First-principles data

a polar o-phase (Pca21) ZrO2 (100) film with 6 layers of metal ions and vacuum on both sides (polar axis c, 1×2 cell, bare, doped with 1 Zn for Zr and 1 O vacancy per 51 Å² cell, dopants in the second cation layer) was studied in one-shot HSE06 on r2SCAN+rVV10 orbitals and geometries (remark: the same calculation in r2SCAN+rVV10 missed its lab check; the doped film is only metastable with the dopants in the middle; includes a rearrangement of a face with the dopants in the middle), where its zinc segregation energy relative to the mid-slab position, negative values favorable equals -0.758 eV per Zn.